DD-RSH-CAM gives interstitial F in bixbyite In2O3 [Ia-3] (remark: a lower state may be missing; the carriers may be the host's own; a charge may not be stable; a further charge may be stable; this method missed its lab check) a max. stable charge state q of 1 e.
DD-RSH-CAM predicts that interstitial Ag in sinoite (disilicon dinitride oxide) (remark: a lower state may be missing; the carriers may be the host's own; a further charge may be stable; this method missed its lab check) has a max. stable charge state q of 1 e and a lowest stable defect charge state of -1 e.
hybrid DFT (HSE06) gives interstitial Ar in anatase (titanium dioxide) (remark: the carriers may be the host's own; a lower state may be missing; the guest may have taken a host atom's site; this method missed its lab check) a max. stable charge state q of 2 e.
hybrid DFT (HSE06) predicts that interstitial Li in α-Al2O3 [R-3c] (remark: a lower state may be missing; this method missed its lab check) has a max. stable charge state q of 1 e and a lowest stable defect charge state of 0.00 e.
r2SCAN+rVV10 with HSE06 band edges gives interstitial Cl in zinc-blende InAs [F-43m] (remark: a lower state may be missing; this method missed its lab check) a max. stable charge state q of 1 e and a lowest stable defect charge state of 0.00 e.
hybrid DFT (HSE06) predicts that Sn on Mo's site in 3R-MoS2 [R3m] has a max. stable charge state q of 0.00 e and a lowest stable defect charge state of -2 e.
r2SCAN with HSE06 band edges gives interstitial Al in monoclinic hafnium oxide [P2₁/c] (remark: a lower state may be missing; a further charge may be stable) a max. stable charge state q of 3 e and a lowest stable defect charge state of 1 e.
r2SCAN with HSE06 band edges predicts that interstitial Na in zinc-blende gallium arsenide (remark: a lower state may be missing) has a max. stable charge state q of 1 e and a lowest stable defect charge state of 0.00 e.